formula  space group  case  method  remark  result
monoclinic La2Se4Sn  C2/m, No. 12  -  DFT (PBEsol)  -  electron band mass 0.50 m_0
orthorhombic ordered Mg0.25Cd0.75Te  Amm2, No. 38  -  DFT (PBEsol)  -  calculated band gap 1.0 eV
tetragonal MgNbPd6  P4/mmm, No. 123  -  PET-OMAD-S (machine-learned potential)  -  ΔEf -0.5 eV/atom
triclinic In2O3S3Si2  P1, No. 1  -  optB88-vdW  doubtful: it includes the strain energy of another functional's geometry  ΔEf -1.3 eV/atom
rhombohedral BaLa2O6Sn  R3, No. 146  uniaxial [0001] strain of +1.5%  AM05  -  calculated band gap 3.2 eV
Cd2YBiO6  R3  -  vdW-DF3-opt2  -  calculated band gap 1.0 eV
monoclinic Al3Ca3CoCu2Sr3  Cm, No. 8  2 GPa  r2SCAN+rVV10  -  volume per atom 28 Å³ per atom
tetragonal MoPt  P4/mmm, No. 123  -  r2SCAN meta-GGA  without LO-TO splitting  ω_max(Γ) 188 cm⁻¹
cubic Au3Ir  Pm-3m, No. 221  -  DFT (PBEsol)  -  compression modulus 216 GPa
Cd5S4Se  I-4  -  Stillinger-Weber (force field)  -  compression modulus 59 GPa
orthorhombic Cu2I5Rb3  Immm, No. 71  -  AK13  doubtful  hole effective mass (harmonic mean over directions) 1.623 m_0
tetragonal Ag3PdZr4  P4/mmm, No. 123  -  r2SCAN+SOC  -  N(E) within ~0.2 eV of EF 0.984 states/eV per atom
rhombohedral ordered Sn0.2Si0.3Ge0.5  R3m, No. 160  shear strain of +2.25% between the [0001] and [1-100] directions  PET-OMAD-S (machine-learned potential)  without LO-TO splitting  ω_max(Γ) 378 cm⁻¹
monoclinic HgMoO4 (mercury(II) molybdate)  C2/c, No. 15  +1.2% (100) biaxial strain  DFT (PBEsol)  -  strain-induced change in total energy 0.959 meV atom⁻¹; average in-plane stress (tensile positive) 0.920 GPa
Ge5SiN8  R-3m  -  r2SCAN meta-GGA  without LO-TO splitting  ω_max(Γ) 877 cm⁻¹
VAu3  P4/mmm  -  HSE06 hybrid DFT  not the ground state; doubtful  c13 142.9 GPa; c33 200.2 GPa; c44 54.72 GPa; ν_VRH 0.381; polycrystalline longitudinal sound velocity 3.673 km/s; polycrystalline shear wave velocity 1.611 km/s
trigonal CsGaHSb  P3m1, No. 156  -  SevenNet-l3i5+D3(BJ) (machine-learned potential)  -  lowest Γ-point phonon frequency excluding acoustic modes (imaginary reported as negative) 57.11 cm⁻¹
Be2C3  Pnnm  +3.6% uniaxial strain along [010]  AK13  -  mean electronic dielectric constant ε∞ 6.741; directionally averaged long-wavelength refractive index 2.596
hexagonal GaN2STi4  P-6m2, No. 187  -  DFT (PBEsol)  -  lowest Γ-point phonon frequency excluding acoustic modes (imaginary reported as negative) 107.4 cm⁻¹; basal-plane ρe-ph at 300 K 22.16 μΩ·cm; phonon-limited electrical resistivity ρc at 300 K 60.88 μΩ·cm; dimensionless electron–phonon coupling λel-ph 0.404; electronic MFP λe (T = 300 K) 5.157 nm
WTaNbAl9  Fmm2  -  GAM  -  ΔEf -0.3 eV/atom
rhombohedral Al4In3P7  R3m, No. 160  -  HSE06 hybrid DFT  -  mass density 3.508 g/cc; mean nearest-neighbour distance 2.403 angstrom; lattice parameter a 3.997 angstrom; c-axis lattice parameter 68.68 angstrom; average distance from the P site to its 4 nearest neighbors 2.451 angstrom
YCuC2  Amm2  -  SCAN  doubtful: it includes the strain energy of another functional's geometry  ΔEf -0.1 eV/atom
Mg5ZnO6  R32  -1% biaxial strain in the (0001) plane  M06-SX  -  calculated Eg (direct) 4.970 eV
orthorhombic Ba3La  Pmm2, No. 25  -  mBEEF  -  N(E) within ~0.2 eV of EF 1.753 states/eV per atom